* La2ScAlSe6 [Fm-3m]: r2SCAN direction-averaged hole mass mh (harmonic mean) 0.413 mₑ